First-principles data

According to r2SCAN meta-GGA, Th$_2$Al (I4/mcm, no. 140) has a modulus of rigidity of 28 GPa and an E of 75 GPa.
According to r2SCAN meta-GGA, the (20-21) surface of Zr3Al (P63/mmc) has a work function of 3.85 eV.